DFT results

Crystal & Symmetry & System & Theory & Remark & Isotropic component of the ¹⁷⁷Hf hyperfine tensor [MHz] & Dipolar ¹⁷⁷Hf hyperfine coupling constant T (A∥ = a_iso + 2T) [MHz] \\
\hline
monoclinic hafnium oxide & P21/c & (W_Hf + Va_O) complex, charge +1, spin 1/2, on the O site with 4 Hf at a mean 2.20 Å, about C1 symmetry, nucleus: Hf with 6 O at 2.04 to 2.20 Å, 3.4 Å from the atom with the most spin & HSE06 & hardly checked against measurements for such a metal; the isotropic part lacks core polarization & -22.1 & -1.86 \\